Computed values

* methylated a-SiO2 representing SiOCH, with surface densities of 2.8 nm⁻² for Si-CH3 and 1.4 nm⁻² for OH, bis(ethylcyclopentadienyl)ruthenium adsorbed on a full inhibitor layer of (dimethylamino)trimethylsilane (bound by SiMe3(NMe2) + H* → SiC3H9* + C2H7N; 0.7 per nm²), simulation cell cross-section 1.45 nm²: r2SCAN+rVV10 (remark: not checked against measurements; one patch of a glass that a learned potential made; the slab may have a lower form) ΔE_ads for the molecularly adsorbed state (negative = stable) -0.72 eV